DFT results

| Crystal | Case | Functional | Remark | ε∞,⊥ | Extraordinary component of the high-frequency dielectric tensor, E ∥ c |
|---|---|---|---|---|---|
| wurtzite GaN co-doped with Mg (8.33% of cation sites) and Ta (4.17% of cation sites) | stress-free, Ga42Mg4Ta2N48 SQS supercell, one configuration | PBEsol | the same calculation in r2SCAN+rVV10 missed its lab check | 5.92 | 6.14 |
| boron-doped wurtzite GaN (16.7% of cation sites) | (0001) film, +3% epitaxial strain, one Ga40B8N48 SQS supercell | r2SCAN | the same calculation in r2SCAN+rVV10 missed its lab check | 5.60 | 5.51 |
| wurtzite AlN co-doped with Zn (4.17% of cation sites) and Ge (4.17% of cation sites) | stress-free, Al44Zn2Ge2N48 SQS supercell, one configuration | r2SCAN | the same calculation in r2SCAN+rVV10 missed its lab check | 4.29 | 4.48 |
| magnesium-doped wurtzite ZnO (66.7% of cation sites) | (0001) film, -3% epitaxial strain, one Mg32Zn16O48 SQS supercell | LDA | the same calculation in r2SCAN+rVV10 missed its lab check | 3.40 | 3.51 |
| boron-doped wurtzite GaN (25% of cation sites) | stress-free, Ga36B12N48 SQS supercell, one configuration | PBEsol | the same calculation in r2SCAN+rVV10 missed its lab check | 5.71 | 5.98 |
| wurtzite GaN with Lu on 16.7% of the cation sites | (0001) film at 0% biaxial strain, one quasi-random Ga40Lu8N48 cell | LDA | the same calculation in r2SCAN+rVV10 missed its lab check | 5.99 | 6.14 |
| indium-doped wurtzite Al0.75Sc0.25N (16.7% of cation sites) | stress-free, Al28Sc12In8N48 SQS supercell, one configuration | LDA | the same calculation in r2SCAN+rVV10 missed its lab check | 5.52 | 5.80 |
| wurtzite GaN with Ca on 25% of the cation sites and Zr on 25% of the cation sites | stress-free, one quasi-random Ga24Ca12Zr12N48 cell | LDA | the same calculation in r2SCAN+rVV10 missed its lab check | 6.55 | 6.68 |
| wurtzite-structure AlN with 6.25% anion-site occupancy by oxygen and 2.08% charge-compensating metal-site vacancies | Al47N45O3 periodic cell, no epitaxial constraint, relaxed lattice | r2SCAN | the same calculation in r2SCAN+rVV10 missed its lab check | 4.07 | 4.25 |
| wurtzite GaN co-doped with Zn (16.7% of cation sites) and Nb (8.33% of cation sites) | stress-free, Ga36Zn8Nb4N48 SQS supercell, one configuration | LDA | the same calculation in r2SCAN+rVV10 missed its lab check | 6.39 | 6.65 |
| vacancy-compensated Ca-doped wurtzite Al0.67Sc0.33N (Ca on 6.25% of cation sites, vacancies on 2.08% of N sites) | stress-free, Al29Sc16Ca3N47 SQS supercell, one configuration | HSE06 | the same calculation in r2SCAN+rVV10 missed its lab check | 4.82 | 5.02 |
| wurtzite GaN with Mg on 8.33% of the cation sites and Sn on 8.33% of the cation sites | stress-free, one quasi-random Ga40Mg4Sn4N48 cell | LDA | the same calculation in r2SCAN+rVV10 missed its lab check | 5.89 | 6.11 |
| wurtzite AlN in which Hf replaces 4.17% of the cations and C replaces 4.17% of the anions | stress-free, Al46Hf2C2N46 SQS supercell, one configuration | r²SCAN+rVV10 | this method missed its lab check | 4.43 | 4.69 |
| wurtzite GaN co-doped with Mg (12.5% of cation sites) and Mo (4.17% of cation sites) | stress-free, Ga40Mg6Mo2N48 SQS supercell, one configuration | LDA | the same calculation in r2SCAN+rVV10 missed its lab check | 6.21 | 6.58 |
| scandium-doped wurtzite AlN (25% of cation sites) | (0001) film, -3% epitaxial strain, one Al36Sc12N48 SQS supercell | LDA | the same calculation in r2SCAN+rVV10 missed its lab check | 5.13 | 5.36 |
| beryllium-doped wurtzite ZnO (25% of cation sites) | stress-free, Zn36Be12O48 SQS supercell, one configuration | PBEsol | the same calculation in r2SCAN+rVV10 missed its lab check | 4.31 | 4.41 |
| wurtzite GaN co-doped with Mg (16.7% of cation sites) and Si (16.7% of cation sites) | stress-free, Ga32Mg8Si8N48 SQS supercell, one configuration | r²SCAN+rVV10 | this method missed its lab check | 5.03 | 5.19 |
| wurtzite AlN doped with Si (6.25% of cation sites), charge-compensated by cation vacancies (2.08% of cation sites) | stress-free, Al44Si3N48 SQS supercell, one configuration | HSE06 | the same calculation in r2SCAN+rVV10 missed its lab check | 4.14 | 4.31 |
| wurtzite ZnO | (0001) film at +3% biaxial strain | r2SCAN | the same calculation in r2SCAN+rVV10 missed its lab check | 4.41 | 4.36 |
| yttrium-doped wurtzite Al0.83Sc0.17N (12.5% of cation sites) | stress-free, Al34Sc8Y6N48 SQS supercell, one configuration | LDA | the same calculation in r2SCAN+rVV10 missed its lab check | 5.35 | 5.59 |
| wurtzite AlN co-doped with Sr (12.5% of cation sites) and Si (12.5% of cation sites) | stress-free, Al36Sr6Si6N48 SQS supercell, one configuration | r2SCAN | the same calculation in r2SCAN+rVV10 missed its lab check | 4.57 | 4.64 |
| gadolinium-doped wurtzite AlN (16.7% of cation sites) | (0001) film, 0% epitaxial strain, one Al40Gd8N48 SQS supercell | r²SCAN+rVV10 | this method missed its lab check | 4.85 | 4.97 |
| wurtzite-structure Al0.75Sc0.25N with 6.25% anion-site occupancy by oxygen and 2.08% charge-compensating metal-site vacancies | (0001) film, 0% epitaxial strain, one Al35Sc12N45O3 SQS supercell | r²SCAN+rVV10 | this method missed its lab check | 4.66 | 4.82 |
| wurtzite AlN with B on 4.17% of the cation sites | stress-free, one quasi-random Al46B2N48 cell | r2SCAN | the same calculation in r2SCAN+rVV10 missed its lab check | 4.22 | 4.40 |
| wurtzite ZnO with La on 12.5% of the cation sites and compensating vacancies on 6.25% of the cation sites | stress-free, one quasi-random Zn39La6O48 cell | r2SCAN | the same calculation in r2SCAN+rVV10 missed its lab check | 4.16 | 4.23 |
| lanthanum-doped wurtzite AlN (16.7% of cation sites) | (0001) film, 0% epitaxial strain, one Al40La8N48 SQS supercell | r²SCAN+rVV10 | this method missed its lab check | 5.13 | 5.25 |
| scandium-doped wurtzite GaN (50% of cation sites) | (0001) film, +2% epitaxial strain, one Ga24Sc24N48 SQS supercell | r²SCAN+rVV10 | this method missed its lab check | 6.02 | 6.29 |
| boron-doped wurtzite Al0.67Sc0.33N (8.33% of cation sites) | (0001) film, -2% epitaxial strain, one Al28Sc16B4N48 SQS supercell | r²SCAN+rVV10 | this method missed its lab check | 5.10 | 5.30 |
| wurtzite-structure AlN with 6.25% anion-site occupancy by oxygen and 2.08% charge-compensating metal-site vacancies | (0001) film, ε_biaxial = 0%, Al47N45O3 per cell | r²SCAN+rVV10 | this method missed its lab check | 4.09 | 4.26 |
| wurtzite AlN co-doped with Mg (12.5% of cation sites) and Ge (12.5% of cation sites) | stress-free, Al36Mg6Ge6N48 SQS supercell, one configuration | r2SCAN | the same calculation in r2SCAN+rVV10 missed its lab check | 4.37 | 4.57 |
| wurtzite Al0.75Sc0.25N with La on 2.08% of the cation sites | stress-free, one quasi-random Al35Sc12LaN48 cell | LDA | the same calculation in r2SCAN+rVV10 missed its lab check | 5.31 | 5.53 |
| calcium-doped wurtzite ZnO (8.33% of cation sites) | (0001) film, 0% epitaxial strain, one Zn44Ca4O48 SQS supercell | LDA | the same calculation in r2SCAN+rVV10 missed its lab check | 4.72 | 4.80 |